First-principles data

Calculations on H2O adsorbed on a full inhibitor layer of 1,2,4-triazole (bound by triazole + OH* → C2H2N3* + H2O; 4.2 per nm²) on OH-terminated amorphous HfO₂ (6.7 OH nm⁻²) (A = 1.19 nm² per cell) with r2SCAN+rVV10 (remark: one patch of a glass that a learned potential made) yield a closest approach of the molecule's O to any surface Hf atom of 2.41 Å, a closest approach of the molecule's H to any surface O atom of 1.80 Å and a sum of the Bader net atomic charges over the adsorbed molecule of -0.01 e.

With HSE06-D3(BJ)//r2SCAN+rVV10, we obtain for the reaction O-[C3H9Si]* + LaCp3 → O-La(C5H5)2* + [C3H9Si]C5H5 (LaCp3 = tris(cyclopentadienyl)lanthanum) at a full inhibitor layer of (dimethylamino)trimethylsilane (bound by SiMe3(NMe2) + H* → SiC3H9* + C2H7N; 2.8 per nm²) on OH-terminated amorphous SiO₂ (4.1 OH nm⁻²) (A = 1.45 nm² per cell) (remark: not checked against measurements; a higher saddle may lie on the way; from a constrained structure, not a true saddle; one patch of a glass that a learned potential made; the slab has a lower form; the true top may be higher) a TS energy relative to separated reactants of 1.70 eV.